AlZr3N2 (aluminum zirconium nitride) [P6_3/mmc, no. 194] was studied in DFT-PBEsol, where its net moment equals 0.0 μB/atom.

ZnMoO4 [P2/c] was studied in DD-RSH-CAM with spin-orbit coupling, where its calculated excess of the least direct gap over the band gap by DD-RSH-CAM equals 0.00 eV.

Within r²SCAN+U+rVV10, Mg2Ni2Ta2O9 [P-3c1] is found to have a volume of 11 Å³/atom.

pyrochlore Lu2Hf2O7 was studied in hybrid DFT (HSE06), where its calculated least direct gap equals 4.20 eV.

Within r²SCANh, Ga3AlP4 [I-42m] is found to have a calculated band gap of 2.4 eV.

Within the study of a defect (r²SCAN, against HSE06's band edges, with one trapped carrier's self-interaction removed), Be_Al in Ga3AlN4 (gallium aluminum nitride) [Pm, no. 6] is found to have a defect's formation energy in mid-gap, under the growth that favours it of 1.29 eV.

Within hybrid DFT (HSE06), AlSiP3 [Pnma, no. 62] is found to have a calculated least direct gap of 1.90 eV.

Within G0W0 from r²SCAN, δ′-SrSiO3 is found to have a calculated band gap by G0W0 of 7.85 eV.